Simulation summary

Formula, Space group, System, Method, Result
4H-SiC, P63mc, "Cl on C's site next to Mg on Si's site, 4H polytype, charge 0, spin 1/2, on the hexagonal site of C and the quasi-cubic site of Si, about C1 symmetry, nucleus: Cl with 3 Si at 2.21 to 2.47 Å and 1 Mg at 2.32 Å, part of the defect, 2.47 Å from the atom with the most spin", DD-PBE0 on HSE06 geometries, Voronoi spin population of the atom 0.021 electrons
monoclinic HfO2, P21/c, "Mg on Hf's site next to Sc on Hf's site, charge 0, spin 1/2, about C1 symmetry, nucleus: Hf with 7 O at 2.05 to 2.31 Å, 3.12 Å from the atom with the most spin", DFT-HSE06, Voronoi spin population of the atom -0.005 electrons; integrated d spin density inside the atomic PAW sphere -0.005 electrons